compound; symmetry; functional; remark; formation energy [eV per atom]
MgHgZn₂S₄; #8; r2SCAN meta-GGA; -; -0.94
Mg₄RhAu₂Ag; #166; PET-MAD-S 1.6 (machine-learned potential); -; -0.50
Al₃Ga₅P₄As₄; #2; HSE06 hybrid DFT; doubtful: this method may have relaxed the cell to another structure than the given one; -0.14
Cs₃Ag₂I; #15; DFT (PBEsol); -; -0.38
Y₄Zn₃Sn; #166; DFT (PBEsol); -; -0.48
MgCd₃Pt₆Si₂; #160; DFT (PBEsol); -; -0.57
NiAu₂Zn; #99; DFT-LDA; doubtful: it includes the strain energy of another functional's geometry; -0.10
MoPd₁₂; #204; HSE06 hybrid DFT; doubtful: it includes the strain energy of another functional's geometry; -0.04
Rh₄NiIn₅; #123; DFT (PBEsol); -; -0.37
MgZn3SSe3; Cm; HSE06 hybrid DFT; -; -1.03
Heusler MnRu2Ga; Fm-3m; SOGGA; "not the ground state; doubtful: it includes the strain energy of another functional's geometry"; -0.24
cubic dizirconium carbide; -; r2SCAN+SOC; -; -0.79